First-principles data

Within HSE06, the (10-10) surface of Al2In3Ti3 (P-62m) (t_film = 19.2 Å) is found to have an electron work function of 3.91 eV. Within r2SCAN, the (110) surface of InNiSc2 (P4/mmm) (t_film = 9.0 Å) is found to have an electron work function of 3.77 eV. The (010) surface of Mo2SiGe3 (Cm) (8.2 Å film) was studied in PBEsol, where its electron work function equals 4.76 eV. The (100) surface of Os2PuSi2 (I4/mmm) (t_film = 4.1 Å) was studied in r2SCAN (remark: doubtful), where its electron work function equals 4.36 eV. The (100) surface of BiGa2Sn2 (I4/mmm) (t_film = 7.7 Å) was studied in r2SCAN, where its electron work function equals 4.10 eV. The (100) surface of YPt3P (I4mm) (7.9 Å film) was studied in r2SCAN, where its electron work function equals 4.08 eV. The (001) surface of B2IrLa2N2Rh (P-4m2) (t_film = 22.5 Å) was studied in HSE06 (remark: doubtful), where its electron work function equals 1.81 eV. The (010) surface of Cu2GeS3 (Imm2) (11.0 Å film) was studied in SG4 (remark: doubtful), where its electron work function equals 4.59 eV.